compound & symmetry & case & method & remark & highest zone-center phonon [cm⁻¹] \\
\hline
ordered In$_{0.75}$Al$_{0.25}$P$_{0.25}$As$_{0.75}$ & Pmm2, no. 25 & at 4 GPa & LDA & without LO-TO splitting & 421 \\